First-principles data

| crystal | system | method | result |
|---|---|---|---|
| Ar–Te pair (neutral atoms, isolated) | lowest-energy spin-unrestricted solution found | scalar-relativistic r2SCAN | ⟨S**2⟩ at r = 0.25 Å 2.00; ⟨S**2⟩ at r = 0.3 Å 2.00; ⟨S**2⟩ at r = 0.35 Å 2.00; ⟨S**2⟩ at r = 0.4 Å 2.01; ⟨S**2⟩ at r = 0.45 Å 2.01; ⟨S**2⟩ at r = 0.5 Å 2.01 |
| an isolated pair of neutral P and Br atoms | lowest electronic state found, spin-unrestricted | scalar-relativistic r2SCAN | ⟨S**2⟩ at r = 0.5 Å 6.00; ⟨S**2⟩ at r = 0.6 Å 6.00; ⟨S**2⟩ at r = 0.7 Å 2.04; ⟨S**2⟩ at r = 0.8 Å 2.01; ⟨S**2⟩ at r = 0.9 Å 2.01; ⟨S**2⟩ at r = 1 Å 2.01 |
| S–Cd pair (neutral atoms, isolated) | lowest-energy spin-unrestricted solution found | scalar-relativistic r2SCAN | ⟨S**2⟩ at r = 1.2 Å 0.00; ⟨S**2⟩ at r = 1.3 Å 0.00; ⟨S**2⟩ at r = 1.4 Å 0.00; ⟨S**2⟩ at r = 1.5 Å 0.00; ⟨S**2⟩ at r = 1.6 Å 0.00; ⟨S**2⟩ at r = 1.8 Å 0.00 |
| V–Sb pair (neutral atoms, isolated) | lowest-energy spin-unrestricted solution found | scalar-relativistic r2SCAN | ⟨S**2⟩ at r = 1.2 Å 6.09; ⟨S**2⟩ at r = 1.3 Å 6.06; ⟨S**2⟩ at r = 1.4 Å 6.10; ⟨S**2⟩ at r = 1.5 Å 6.10; ⟨S**2⟩ at r = 1.6 Å 6.11; ⟨S**2⟩ at r = 1.8 Å 2.13 |
| Se–Br pair (neutral atoms, isolated) | lowest-energy spin-unrestricted solution found | scalar-relativistic r2SCAN | ⟨S**2⟩ at r = 0.3 Å 0.75; ⟨S**2⟩ at r = 0.35 Å 0.75; ⟨S**2⟩ at r = 0.4 Å 0.75; ⟨S**2⟩ at r = 0.45 Å 0.75; ⟨S**2⟩ at r = 0.5 Å 3.76; ⟨S**2⟩ at r = 0.6 Å 3.76 |
| S–Cl pair (neutral atoms, isolated) | lowest-energy spin-unrestricted solution found | scalar-relativistic r2SCAN | ⟨S**2⟩ at r = 0.45 Å 0.75; ⟨S**2⟩ at r = 0.5 Å 0.75; ⟨S**2⟩ at r = 0.6 Å 0.75; ⟨S**2⟩ at r = 0.7 Å 3.76; ⟨S**2⟩ at r = 0.8 Å 3.76; ⟨S**2⟩ at r = 0.9 Å 0.76 |
| an isolated pair of neutral N and Sn atoms | lowest electronic state found, spin-unrestricted | scalar-relativistic r2SCAN | ⟨S**2⟩ at r = 1.6 Å 0.77; ⟨S**2⟩ at r = 1.8 Å 0.82 |
| Tc–Au pair (neutral atoms, isolated) | lowest-energy spin-unrestricted solution found | scalar-relativistic r2SCAN | ⟨S**2⟩ at r = 0.9 Å 2.03; ⟨S**2⟩ at r = 1 Å 2.02; ⟨S**2⟩ at r = 1.1 Å 2.02; ⟨S**2⟩ at r = 1.2 Å 2.01; ⟨S**2⟩ at r = 1.3 Å 2.01; ⟨S**2⟩ at r = 1.4 Å 2.01 |
| Li–Ne pair (neutral atoms, isolated) | lowest-energy spin-unrestricted solution found | scalar-relativistic r2SCAN | ⟨S**2⟩ at r = 0.05 Å 0.77; ⟨S**2⟩ at r = 0.07 Å 0.77; ⟨S**2⟩ at r = 0.1 Å 0.76; ⟨S**2⟩ at r = 0.125 Å 0.75; ⟨S**2⟩ at r = 0.15 Å 0.75; ⟨S**2⟩ at r = 0.2 Å 0.75 |
| Al–Mo pair (neutral atoms, isolated) | lowest-energy spin-unrestricted solution found | scalar-relativistic r2SCAN | ⟨S**2⟩ at r = 0.2 Å 0.75; ⟨S**2⟩ at r = 0.25 Å 0.75; ⟨S**2⟩ at r = 0.3 Å 0.75; ⟨S**2⟩ at r = 0.35 Å 0.75; ⟨S**2⟩ at r = 0.4 Å 0.75; ⟨S**2⟩ at r = 0.45 Å 0.75 |
| an isolated pair of neutral K and Tl atoms | lowest electronic state found, spin-unrestricted | scalar-relativistic r2SCAN | ⟨S**2⟩ at r = 1.3 Å 2.01; ⟨S**2⟩ at r = 1.4 Å 2.01; ⟨S**2⟩ at r = 1.5 Å 2.01; ⟨S**2⟩ at r = 1.6 Å 2.01; ⟨S**2⟩ at r = 1.8 Å 2.01; ⟨S**2⟩ at r = 2 Å 2.01 |
| He–Si pair (neutral atoms, isolated) | lowest-energy spin-unrestricted solution found | scalar-relativistic r2SCAN | ⟨S**2⟩ at r = 2 Å 2.01; ⟨S**2⟩ at r = 2.2 Å 2.01; ⟨S**2⟩ at r = 2.4 Å 2.01; ⟨S**2⟩ at r = 2.6 Å 2.01 |